Calculated properties

adsorbed HCOO on Ir(211) bearing 1.6 preadsorbed 1,1,1,5,5,5-hexafluoroacetylacetonate (hfac) groups per nm², 1.82 nm² cell, hfac: hexafluoroacetylacetonate
functional: rev-vdW-DF2
remark: this method missed its lab check on clean surfaces; the clean surface's cell may differ in width
adsorption energy relative to that on the clean surface (positive = destabilized): -0.03 eV

(CH3)3CNH2(ads) on Rh(111) (1.9 CH3C5H4/nm² preadsorbed), simulation cell of 1.57 nm² in the surface plane
functional: RPBE//rev-vdW-DF2
remark: the same calculation in rev-vdW-DF2 missed its lab check on clean surfaces; the clean surface's cell may differ in width
adsorption energy relative to that on the clean surface (positive = destabilized): 0.47 eV

Mo(PhMe)2 adsorbed on Mo(110) precovered with 9.1 O per nm², simulation cell of 1.75 nm² in the surface plane
functional: RPBE//rev-vdW-DF2
remark: the same calculation in rev-vdW-DF2 missed its lab check on clean surfaces; includes a transfer of charge that depends on the cell, and is probably overstated; it binds differently on the clean surface
adsorption energy relative to that on the clean surface (positive = destabilized): -0.47 eV

adsorbed CH3O on Ru(0001) (cyclopentadienyl precoverage 1.9 nm⁻²), simulation cell of 1.59 nm² in the surface plane
functional: r2SCAN+rVV10//rev-vdW-DF2
remark: the same calculation in rev-vdW-DF2 missed its lab check on clean surfaces; the clean surface's cell may differ in width
adsorption energy relative to that on the clean surface (positive = destabilized): 0.12 eV